Formula, System, Functional, Remark, "EB(F 1s) (adsorbate-free surface E_vac = 0, calibrated to one experimental line) [eV]"
"hydroxylated m-HfO₂(1̄11) surface with terminal OH, bridging OH and H₂O coverages of 2.3, 2.3 and 2.3 nm⁻²", "F atom (bonded to Mo; accepting an H bond from O) of intact adsorbed MoF6, coverage 0.76 per nm²", r2SCAN ΔSCF on r2SCAN+rVV10 geometries, "its lab check passed, but had no case like this; a bond of the surface opens; less sure, as electrons probably drifted into a level that the hole pulls down", 690.14
bare monoclinic ZrO2(-111), "F atom (bonded to H, and to Zr of the surface; donating an H bond to O) of intact adsorbed HF, coverage 0.75 per nm²", r2SCAN ΔSCF on r2SCAN+rVV10 geometries, "its lab check passed, but had no case like this; at best metastable, as a reacted form is lower", 691.00
clean (100) surface of MgO, "F atom (bonded to 3 Mg of the surface) of reacted XeF2 (split into Xe (with no bond to the surface) and 2 × F (on Mg)), coverage 0.71 per nm²", HSE06 ΔSCF on r2SCAN+rVV10 geometries, "its lab check passed, but had no case like this; other products may be lower", 689.23